Calculated properties

hybrid DFT (HSE06) predicts that the La–Y complex (La_Zr–Y_Zr) in HZO [#7] (polar orthorhombic phase, Hf and Zr in alternate (001) planes, charge -1, spin 1/2, about C1 symmetry, nucleus: Hf with 7 O at 2.03 to 2.29 Å, 4.04 Å from the atom with the most spin) (remark: this charge is never the stable one) has a site spin magnetisation (Voronoi-cell integration) of 0.008 electrons, a spin-up minus spin-down p occupation in the atom's PAW sphere of 0.002 electrons and a N_d↑ − N_d↓ in the atom's PAW sphere of 0.003 electrons.

r²SCAN-D4/SMD//B3LYP-D4 predicts that water attack on cluster-modeled SiGe (Si(OH)2F-GeH3) with Si-Ge bond rupture in aqueous solution (extra explicit H2O: 3, medium: pure water, mechanism: associative) (remark: this method missed its lab check; ωB97M-V's barriers for Ge and SiGe are far above those from measured etch rates) has a maximum Gibbs energy rise from the reactants or any minimum to a later transition state at 25 °C of 60.5 kJ/mol and a log10 k (Eyring, per bond, k in s⁻¹, 25 °C, pure water) of 2.2.

r²SCAN on HSE06 geometries gives the Sr–Ta complex (Sr_Hf–Ta_Hf) in monoclinic hafnium oxide (charge -2, spin 1/2, about C1 symmetry, nucleus: O with 1 Ta at 2.04 Å and 2 Hf at 2.06 to 2.12 Å, 2.04 Å from the atom with the most spin) (remark: in a test radical the isotropic part was over 25% off the all-electron value) an a_iso(¹⁷O) of -0.52 MHz and an anisotropic ¹⁷O hyperfine coupling constant b (A∥ = a + 2b) of -3.14 MHz.

hybrid DFT (HSE06) predicts that Y on Ge's site in alpha-quartz GeO2 [P3121] (charge +1, spin 1, about C1 symmetry, nucleus: O with 2 Ge at 1.75 to 1.76 Å, 5.36 Å from the atom with the most spin) (remark: a lower, rearranged state exists; the ground state is unsure) has an a_iso(¹⁷O) of -7.77 MHz, an anisotropic ¹⁷O hyperfine coupling constant b (A∥ = a + 2b) of -2.32 MHz, an oxygen-17 quadrupole coupling constant (QCC) of -7.31 MHz, an asymmetry parameter of the electric-field-gradient (EFG) tensor of 0.70, a site spin magnetisation (Voronoi-cell integration) of 0.025 electrons and a net s-electron spin within the atom's projector augmented-wave sphere of 0.002 electrons.

DD-PBE0 on HSE06 geometries predicts that Li substituting for Ga in beta-gallium oxide [#12] (charge 0, spin 1, on the Ga site with 4 O at a mean 1.84 Å, about C1 symmetry, nucleus: Ga with 4 O at 1.82 to 1.89 Å, 3.54 Å from the atom with the most spin) has a ⁶⁹Ga quadrupole coupling constant of -24.5 MHz and a site spin magnetisation (Voronoi-cell integration) of -0.006 electrons.

HSE06 on r²SCAN geometries gives the metal atom (of those within 4 Å) whose 1s level changes most at interstitial H (charge +1) in amorphous In-Zn oxide (In:Zn = 1:2) (remark: such values missed their lab check; a learned potential made the glass; some sites aren't minima in HSE06; some sites include a lasting rearrangement of the glass) a ⁶⁷Zn nuclear quadrupole coupling constant C_Q (mean absolute value, 21 sites with Zn in that position) of 23.8 MHz, an unsigned ⁶⁷Zn QCC (C_Q), min. over 21 Zn sites of 8.5 MHz, a 21-site maximum of the magnitude of C_Q = eQV_zz/h for Zn-67 where the atom in question is Zn of 52.2 MHz, a 1σ spread in the magnitude of C_Q(⁶⁷Zn) across 21 Zn sites of 10.0 MHz, a mean absolute value of C_Q(Zn-67) over the 17 sites bonded to 4 O of 22.5 MHz and a mean absolute value of C_Q(Zn-67) over the 3 sites bonded to 5 O of 22.2 MHz.

DFT (r2SCAN) gives the Nb–H complex (Nb_W–H_i) in 2H-tungsten diselenide (2H polytype, at the measured lattice, charge 0, C2v symmetry, local vibrational mode: the highest of 4) a proportion of the vibrational mode's kinetic energy localised on the hydrogen of the defect of 1 and a vibration angle of the defect's H atom with respect to the c-axis of 90 deg.

rev-vdW-DF2 gives the decomposition of *Al(CH3)3 to *Al(CH3)2 and *CH3 on (CH3)3CN-modified Mo(110) ((CH3)3CN coverage 2.9 nm⁻²) (1.75 nm² of surface per periodic cell) (remark: this method missed its lab check on clean surfaces' barriers; an adsorbed state may be short-lived) a forward barrier E_a,fwd, referenced to the adsorbed reactant of 0.14 eV.

harmonic transition-state theory on optB88-vdW//rev-vdW-DF2 predicts that the reaction Ru(dmbd)(CO)3* → Ru(CH3C(CH2)C(CH2)CH2)(CO)3* + H* on Al-terminated RuAl(100) precovered with 6.2 CH3 per nm² (1.61 nm² cell, dmbd: 2,3-dimethylbutadiene) (remark: the same calculation in rev-vdW-DF2 missed its lab check on clean surfaces' barriers; the barrier may be too high, as the path starts above the reactants' lowest state; may be too fast, as any rise to the separated fragments isn't counted) has a log10 k_fwd (s⁻¹) at 200 °C of -10.8, a log10 k_fwd (s⁻¹) at 300 °C of -7.2, a log10 k_fwd (s⁻¹) at 400 °C of -4.6 and a log10 of the reactive sticking coefficient at 300 °C, neglecting site blocking by the layer of -18.3.

DFT (r2SCAN) predicts that a substitutional H on an O site in amorphous tin zinc oxide (Sn/Zn = 1/1) (defect charge +1, H bridging two Sn at 1.88 and 1.90 Å, H to nearest O 2.28 Å) (remark: a learned potential made the glass; this method's wavenumbers just missed their lab check) has a harmonic ν_max of H of 1526 cm-1 and a net atomic charge of H from Bader analysis of -0.42 e.

HSE06-D3(BJ)//r²SCAN+rVV10 gives the etch step (*N)2(*NH)SiF + HF(g) + HF(g) → (*N)(*NH)SiF2 + *NH + HF(g) (HF breaking the Si-N back bond (to *N), with a second HF as the proton's relay) on amorphous Si3N4 with 4.3 F and 4.3 NH per nm² (at the Si that starts bonded to F at 1.59, N at 1.69, N at 1.80 and N at 1.84 Å, whose 1.80 Å bond breaks, 1.16 nm² cell) (remark: r2SCAN+rVV10 missed its lab check on barriers; its edge-sharing tetrahedra may be unusually reactive; one patch of a glass that a learned potential made; one site of one small amorphous model; the surface is metastable, as it has a lower form) an activation barrier relative to the adsorbed reactants of 1.43 eV, a transition-state energy relative to the separated reactants of 0.36 eV and a backward activation energy E_a,b (adsorbed products as reference) of 1.14 eV.

r²SCAN+rVV10 gives a C atom (in C3H7AlO; bonded to 3 H and C; 0.7 Å above the adsorbate-free surface's top heavy atom) of the adsorbed product of the step O-H* + O-AlMe(OiPr)* → (O)2Al(OiPr)* + CH4 (earlier: AlMe2(OiPr) monomer binds at O-H and loses Me as CH4) on amorphous Ta2O5 with a surface OH density of 4.7 nm⁻² (at a coverage of 0.79/nm²) (remark: one small patch, and a learned potential made the glass; the surface is metastable, as it has a lower form; the product may have lower forms) a C–H bond length of 1.09 Å and an internuclear distance of the carbon-carbon bond of 1.52 Å.